Simulation summary

formula, space group, method, result
tungsten manganese boride WMnB, "P-62m, No. 189", r²SCAN, bulk modulus B0 289 GPa
Na2BF3(BF4)2, P1, TASK, "excess of the minimum direct energy gap over Eg (DFT, TASK functional) 0.03 eV"